Q: What does transition-state theory on rev-vdW-DF2//r2SCAN+rVV10 (no better than guessing on published processes) give for the initial uptake of pentakis(dimethylamido)tantalum with no inhibitor on bare W(110) vs. methylated amorphous SiO2 standing in for SiOCH, σ(Si-CH3) = 2.8 nm⁻², σ(OH) = 1.4 nm⁻² (precursor pressure at the surface 10 Pa) (remark: this method missed its lab check on sticking probabilities; first steps on ideal surfaces, not a film's selectivity; one patch of a glass that a learned potential made; the slab may have a lower form; this approach missed its lab check on selectivity; uptake on W(110) may be too high)?
A: The log10 of the ratio of the uptake rate on W(110) to that on SiOCH at 150 °C is 0.0, the log10 of the ratio of the uptake rate on W(110) to that on SiOCH at 250 °C is 0.0 and the log10 of the ratio of the uptake rate on W(110) to that on SiOCH at 350 °C is 0.1.